[PBE0-D3(BJ)//ωB97X-D3(BJ)] gaseous Mn(OH), name: hydroxomanganese (remark: the quintet is spin-contaminated, so the true gap may differ much): electronic energy of the S = 2 state relative to the S = 3 state = 0.57 eV
[rev-vdW-DF2] the reaction Me-amd* + H2O* → HMe-amd* + OH* on Ru(10-15), HMe-amd: N,N'-dimethylacetamidine, Me-amd: N,N'-dimethylacetamidinate (remark: this method missed its lab check; no saddle, as the path falls straight to the products): top of the proposed energy profile, referenced to the individually adsorbed reactants = 0.36 eV
[DFT-r2SCAN] zinc-blende-type Al0.67Sc0.33N alloyed with Lu at a cation fraction of 2.08%, cell and ions relaxed to zero stress, single Al31Sc16LuN48 SQS cell (remark: not checked against measurements): lattice parameter a = 4.553 Å
[PBE0-D3(BJ)] gas-phase reaction AgCl(NMe3) → AgCl + NMe3: Ag-N bond distance to the departing ligand in the reactant complex = 2.185 Å, cumulative Wiberg-Mayer bond order of the leaving ligand to the remaining fragment = 0.26, compliance-based force constant of the bond that breaks = 112 N/m, Bader charge of the leaving ligand in the reactant = 0.16 e, electronic dissociation energy to unrelaxed fragments = 138 kJ mol⁻¹
[RPBE//rev-vdW-DF2] Rh(C5H7O2)3 adsorbed on the (111) facet of Rh, acac: acetylacetonate (remark: the same calculation in rev-vdW-DF2 missed its lab check): E_ads (negative if bound) = 1.55 eV, formation energy taking Rh(s), CH4(g), H2O(g) and H2(g) as the reference states = 21.21 eV
[r²SCAN+rVV10] bare C54-TiSi2(001), O atom (bonded to H and C, and to Ti of the surface) of intact adsorbed MeOH, coverage 0.64 per nm² (remark: the thin slab distorts; the surface is metastable, as it has a lower form): O-H bond distance = 0.97 Å, O-C bond distance = 1.44 Å, bond length between adsorbate O and surface Ti = 2.16 Å, vertical position with respect to the top non-H surface atom prior to adsorption = 2.2 Å
[PBEsol on HSE06 geometries] diamond cubic Si in Fd-3m, Pt on Si's site next to interstitial H, charge 0, spin 1/2, about Cs symmetry, nucleus: Si with 3 Si at 2.33 to 2.38 Å, 1 H at 2.35 Å and 1 Pt at 2.37 Å, 2.37 Å from the atom with the most spin, mean of 2 alike (remark: the isotropic part lacks core polarization): A_iso(²⁹Si) = -39.4 MHz, anisotropic ²⁹Si hyperfine constant b (A∥ = a + 2b) = -15.5 MHz
[r²SCAN+rVV10] free-standing ZrO2 slab (parent phase: monoclinic P21/c, orientation: (001), cation layers: 6), HF coverage of 2 per 27 Å² on each side (remark: not checked against measurements): average bond length in cation layer 1 from the surface (averaged over both surfaces) = 2.121 Å, average bond length in cation layer 2 from the surface (averaged over both surfaces) = 2.145 Å, average bond length in cation layer 3 from the surface (averaged over both surfaces) = 2.144 Å
[PBEsol ΔSCF on r²SCAN+rVV10 geometries] uncovered (110) face of molybdenum, C atom (in C6H18N3Ti; bonded to 3 H and N; C-N 1.46 Å; one of 5 alike) of the adsorbed product of the step Ti(NMe2)4 → Ti(NMe2)3* + NMe2*, surface concentration Γ = 0.89 nm⁻² (remark: not checked against measurements; the product may have lower forms): ΔBE(C 1s) relative to C bound to 3 H and N in TDMAT vapor, with the surface's pre-adsorption work function φ added = -0.56 eV
[LAK on r²SCAN geometries] amorphous In-Ga oxide (In:Ga = 1:1), Ga atom (bonded to 4 O; 3.16 Å from the defect) at interstitial H (charge +1; as a hydroxyl; nearest metals In at 2.6 Å, Ga at 2.8 Å, In at 2.8 Å, Ga at 3.0 Å and Ga at 3.0 Å) (remark: such values missed their lab check; a learned potential made the glass): quadrupole interaction constant C_Q of the ⁷¹Ga nucleus = 19.7 MHz
[DFT-PBEsol] (101)-oriented alpha-cristobalite SiO2 with 4.9 Q3 Si-OH surface sites per nm², band of the O-H stretch of weakly hydrogen-bonded OH bonded to Si (the higher in wavenumber of 2 such; 2 modes per cell) at the reacting site after the step O-H* + HfBr4 → O-HfBr3* + HBr, 1.6 nm² per periodic cell (remark: not checked against measurements; the product may have lower forms): infrared intensity per cell for polarization perpendicular to the surface = 180 km/mol
[LAK on r²SCAN geometries] amorphous In-Ga-Zn oxide (In:Ga:Zn = 2:3:1), O atom (bonded to 1 In and 2 Ga; 3.37 Å from the defect) at an O vacancy (charge +2; the missing O was bonded to 2 Ga and 1 Zn; nearest metals Zn at 1.6 Å, Ga at 2.4 Å, Ga at 2.7 Å, Zn at 3.5 Å and Ga at 3.5 Å) (remark: such values missed their lab check; a learned potential made the glass): ¹⁷O C_Q = 3.92 MHz